Computed values

Formula	Space group	System	Functional	Remark	Result
defect chalcopyrite ZnGa₂Se₄	-	F at the Se position, growth conditions giving the lowest defect formation energy	r2SCAN with HSE06 band edges	further charges may be stable	energy of formation for net charge +1 with the electron chemical potential at the VBM -0.04 eV; energy of formation for net charge -1 with the electron chemical potential at the VBM 3.38 eV; energy of formation for net charge -2 with the electron chemical potential at the VBM 6.35 eV
CoAuS₂	R3̄m, #166	(112̄0) facet, terminated by CoAuS₂ over CoAuS₂, from the bulk band edges	HSE06	-	electron affinity χ 4.6 eV